{"compound": "cubic spinel CdCr2O4", "method": "r²SCAN+U, harmonic", "remark": "with Born charges and ε∞ in PBEsol+U", "highest zone-center phonon frequency with LO-TO splitting [1/cm]": 692}